At the HSE06 hybrid DFT level, LiSi2As3 in Imm2 shows a calculated energy gap of 0.68 eV. According to GAM, an atomically thin sheet of Hf3Pt2Se10 in C2/m (number of layers: 2) has a calculated energy gap of 0.64 eV.